DFT results

According to PBE+D3, the (111) surface of fluorite-type LuH2 (Fm-3m) (14.5 Å film) has a work function φ of 3.04 eV.
According to DFT-PBEsol, MgZnO2 (R-3m) has an E_f of -2.08 eV/atom.
At the DFT-PBEsol level, a CaAgZn(001) slab (C2/m) (slab thickness = 5.3 Å) shows an E_surf of 0.71 J/m2.
At the DFT-PBE level, a hexagonal close-packed nickel(0001) slab (slab thickness = 4.1 Å) shows a mean NN distance of 2.446 Å, a distance between the top and bottom atomic planes of the slab of 1.981 Å and a minimum interatomic distance of 2.446 Å.
According to PET-MAD-S 1.6 (machine-learned potential), Ba substituting for Sr in cubic SrTiO3 (Pm-3m) (1 in 8) has a ΔE_sub of 0.29 eV.
At the rSCAN level, Ti4GaAl3 (Cmmm) shows an electronic DOS in a window of about ±0.4 eV centered on the Fermi energy of 0.751 states/eV per atom.
At the DFT-r2SCAN level, Mg4AsBrCl4 (Amm2) shows a conduction-band effective mass of 0.31 m_e.
According to vdW-DF-C09, a Li3Al2GaO6(010) slab (C2/m) (slab thickness = 8.5 Å) has an EA of 2.72 eV.